With HSE06 hybrid DFT, we obtain for Mg2Y3Au2AgIn (Amm2) (remark: doubtful: it includes the strain energy of another functional's geometry) an E_form of -0.65 eV atom⁻¹. With r2SCAN+rVV10, we obtain for MnNiSn (P63/mmc) a cell volume per atom of 15.0 Å³ per atom. With r2SCAN meta-GGA, we obtain for the (010) surface of Cs2PbZn2S4 (C2/m) (4.0 Å film) an electron affinity (EA) of 2.04 eV. Calculations on Hg substituting for Zn in orthorhombic magnesium cadmium zinc telluride MgCdZn2Te4 (Amm2) (1 in 8) with GGA-PBEsol yield a substitutional energy of 0.50 eV.